Compound, Space group, System, Method, Remark, ΔH_f [eV atom⁻¹], experiment
Zn3Mg4O7, "Cm, monoclinic", -, DFT (PBEsol), -, -2.21, -
Nb2O5, C2/m, -, PBE+D2, doubtful: it relaxed to a cell whose proportions differ from the given one's by over 8%, -2.54, Nb2O5 (phase not stated): formation enthalpy = -463.2 kcal/mol (298 K)
ScHf3N4, "Pm-3m, cubic", -, DFT-LDA, doubtful: it includes the strain energy of another functional's geometry, -2.50, -
ZnCdSeTe, "P3m1, trigonal", -, DFT (PBEsol), -, -0.42, -
DyBaSrSbO6, "F-43m, cubic", -, DFT (PBE), -, -2.62, -
Hf2SSe3, "P-3m1, trigonal", "P-3m1 configuration, 25% heteroatomic pairs", PBE+D3(BJ), -, -1.43, -
yttrium hexaboride, "Pm-3m, cubic", -, DFT (PBEsol), -, -0.40, -
Mn4Nb5P4, "I4/m, tetragonal", -, DFT (PBE), -, -0.80, -
Bi2LiKO6, "R3m, rhombohedral", -, LAK, doubtful: it includes the strain energy of another functional's geometry, -1.03, -
FeCuK2F6, "P4/mmm, tetragonal", -, DFT (PBEsol), doubtful: it includes the strain energy of another functional's geometry, -2.24, -
Lu2Fe3Co4B3, P6/mmm, -, DFT (PBE), -, -0.41, -
V2Hf3Se8Te2, "P3m1, trigonal", -, PBE+D3(BJ), -, -0.91, -
WTaSe4, "P-6m2, hexagonal", -, LAK, doubtful: it includes the strain energy of another functional's geometry, -0.64, -
NbAlO2, "R-3m, rhombohedral", -, SevenNet-l3i5 (machine-learned potential), -, -1.87, -
molybdenum dioxide, "Fm-3m, cubic", -, DFT (PBE), -, -1.68, "MoO2 (P21/c): formation enthalpy = -588.7 kJ/mol, or -2.034 eV/atom (298 K)"
Ni6Ta6C, "Fd-3m, cubic", -, DFT (PBE), -, -0.36, -